Computed values

According to a learned potential, Reuss's bound at 300 K, on a structure that the potential relaxed and DFT didn't, La<sub>2</sub>MgRu (space group Fm-3m) has a bulk modulus in the Reuss approximation at 300 K computed with a machine-learned force field of 61.9 GPa.
According to a learned potential, Reuss's bound at 300 K, on a structure that the potential relaxed and DFT didn't, Zr<sub>5</sub>NiPb<sub>3</sub> (space group P6<sub>3</sub>/mcm) has a bulk modulus in the Reuss approximation at 300 K computed with a machine-learned force field of 110.3 GPa.
According to a learned potential, Reuss's bound at 300 K, on a structure that the potential relaxed and DFT didn't, Ag<sub>3</sub>Tl<sub>7</sub> (space group P6<sub>3</sub>mc) has a bulk modulus in the Reuss approximation at 300 K computed with a machine-learned force field of 41.7 GPa.
According to PET-OMAD, Reuss's bound at 300 K, on a structure that the potential relaxed and DFT didn't, LiCu<sub>2</sub>Zn<sub>2</sub>Al (space group P-3m1) has a bulk modulus in the Reuss approximation at 300 K computed with a machine-learned force field of 82.8 GPa.
At the a learned potential, Reuss's bound at 300 K, on a structure that the potential relaxed and DFT didn't level, Y<sub>3</sub>Au<sub>3</sub>Sb<sub>4</sub> (space group I-43d) shows a bulk modulus in the Reuss approximation at 300 K computed with a machine-learned force field of 92.1 GPa.
According to a learned potential, Reuss's bound at 300 K, on a structure that the potential relaxed and DFT didn't, V<sub>5</sub>Ni<sub>4</sub>P<sub>4</sub> (space group I4/m) has a bulk modulus in the Reuss approximation at 300 K computed with a machine-learned force field of 204.1 GPa.
According to a learned potential, Reuss's bound at 300 K, on a structure that the potential relaxed and DFT didn't, Ba<sub>2</sub>Au<sub>3</sub>Ge<sub>5</sub> (space group Ibam) has a bulk modulus in the Reuss approximation at 300 K computed with a machine-learned force field of 72.9 GPa.
According to a learned potential, Reuss's bound at 300 K, on a structure that the potential relaxed and DFT didn't, Lu3Pd3Bi2As (space group P-62m) has a bulk modulus in the Reuss approximation at 300 K computed with a machine-learned force field of 93.6 GPa.
At the a learned potential, Reuss's bound at 300 K, on a structure that the potential relaxed and DFT didn't level, Zr<sub>5</sub>CoBi<sub>3</sub> (space group P6<sub>3</sub>/mcm) shows a bulk modulus in the Reuss approximation at 300 K computed with a machine-learned force field of 108.9 GPa.
According to PET-OMAD, Reuss's bound at 300 K, on a structure that the potential relaxed and DFT didn't, BaRh2Si2 (space group I4/mmm) has a bulk modulus in the Reuss approximation at 300 K computed with a machine-learned force field of 62.5 GPa.
According to a learned potential, Reuss's bound at 300 K, on a structure that the potential relaxed and DFT didn't, Tm2Cd6Zn (space group C2/m) has a bulk modulus in the Reuss approximation at 300 K computed with a machine-learned force field of 63 GPa.
According to PET-OMAD, Reuss's bound at 300 K (on a structure that the potential relaxed and DFT didn't), lithium nitrate (LiNO₃) (space group R3̄c, #167) has a bulk modulus in the Reuss approximation at 300 K computed with a machine-learned force field of 34 GPa. In experiments on LiNO3 (R-3c), the bulk modulus is 40 GPa.